## RbAu₃Si in R3m
N12 results
elastic stiffness coefficient c44: 22.17 GPa
Poisson's ratio (Voigt–Reuss–Hill average): 0.357
speed of sound (longitudinal, polycrystalline): 3.004 km s⁻¹
aggregate shear-wave velocity VS: 1.417 km s⁻¹
elastic-constant Debye temperature TD: 166.9 K

## Au3In4 in R-3m
MACE-MPA-0 (machine-learned potential) results
elastic stiffness coefficient c44: 8.16 GPa
Poisson's ratio (Voigt–Reuss–Hill average): 0.426
speed of sound (longitudinal, polycrystalline): 2.218 km s⁻¹
aggregate shear-wave velocity VS: 0.795 km s⁻¹
elastic-constant Debye temperature TD: 93.63 K

## Cu₂HgSiSe₄ in I-42m
PET-MAD-S 1.6 (machine-learned potential) results
elastic stiffness coefficient c44: 34.79 GPa
highest phonon frequency at q = 0 for the cell used in the calculation: 393.4 cm⁻¹
Poisson's ratio (Voigt–Reuss–Hill average): 0.323
speed of sound (longitudinal, polycrystalline): 3.952 km s⁻¹
aggregate shear-wave velocity VS: 2.019 km s⁻¹
elastic-constant Debye temperature TD: 238.3 K

## Ti₃NbN₄ in I4/mmm
GFN1-xTB (tight binding) results
elastic stiffness coefficient c44: 105.5 GPa
Poisson's ratio (Voigt–Reuss–Hill average): 0.295
speed of sound (longitudinal, polycrystalline): 7.523 km s⁻¹
aggregate shear-wave velocity VS: 4.053 km s⁻¹
elastic-constant Debye temperature TD: 659.2 K

## CaMnAs in P4/nmm
HSE06+D3(BJ) results
remark: doubtful
elastic stiffness coefficient c44: 45.29 GPa
Poisson's ratio (Voigt–Reuss–Hill average): 0.194

## HfTa₃C₂N₂ in P3m1
DFT (PBEsol) results
elastic stiffness coefficient c44: 154.4 GPa
Poisson's ratio (Voigt–Reuss–Hill average): 0.262
speed of sound (longitudinal, polycrystalline): 6.149 km s⁻¹
aggregate shear-wave velocity VS: 3.491 km s⁻¹
elastic-constant Debye temperature TD: 513.6 K

## RbMg₄P₂Bi in R-3m
PET-MAD-S 1.6 (machine-learned potential) results
elastic stiffness coefficient c44: 22.58 GPa
Poisson's ratio (Voigt–Reuss–Hill average): 0.236
speed of sound (longitudinal, polycrystalline): 4.409 km s⁻¹
aggregate shear-wave velocity VS: 2.591 km s⁻¹
elastic-constant Debye temperature TD: 284.2 K

## AgCuIn₂Te₄ in I-42m
DFT-LDA results
elastic stiffness coefficient c44: 24.84 GPa
Poisson's ratio (Voigt–Reuss–Hill average): 0.354
speed of sound (longitudinal, polycrystalline): 3.572 km s⁻¹
aggregate shear-wave velocity VS: 1.699 km s⁻¹
elastic-constant Debye temperature TD: 182.1 K